1. zircon-type ZrSiO4, Cu_i defect: r²SCAN (remark: this charge state isn't settled) net atomic charge of Cu from Bader analysis, defect charge state -2 -0.12 e, net atomic charge of Cu from Bader analysis, defect charge state -3 -0.41 e
2. ordered PbZr0.5Ti0.5O3 (R3m, rhombohedral), Cu_Pb defect, site 3a, first coordination shell 9 × O, average site–O distance 2.77 Å: r²SCAN net atomic charge of Cu from Bader analysis, defect charge state +1 1.26 e, net atomic charge of Cu from Bader analysis, defect charge state 0 1.10 e, net atomic charge of Cu from Bader analysis, defect charge state -1 0.69 e, net atomic charge of Cu from Bader analysis, defect charge state -3 0.04 e
3. Cu(111) with an adatom, added Cu atom (originally bonded to 3 Cu) carrying 2 hfac, cell area 1.37 nm²: r²SCAN+rVV10 (remark: a state may be metastable; crowded by its periodic images) Bader charge on Cu 0.72 e, Q_Bader(ligands, total) -1.68 e, outward movement of the Cu atom 0.16 Å, shortest Cu–surface bond length 2.42 Å, no. of Cu-surface bonds left 3
4. alpha-GeSe (Pnma), Cu on Ge's site: r²SCAN+rVV10 net atomic charge of Cu from Bader analysis, defect charge state -1 0.37 e